Simulation summary

AgSn2 intermetallic in I4/mcm by PBEsol => lattice parameter along the a axis 6.977 Å, length of lattice vector c 5.659 Å, ρ 8.326 g/cc, mean NN distance 2.938 Å
Mg4SiGe in R-3m by r²SCAN => lattice parameter along the a axis 4.485 Å, length of lattice vector c 21.96 Å, ρ 2.578 g/cc, mean NN distance 2.743 Å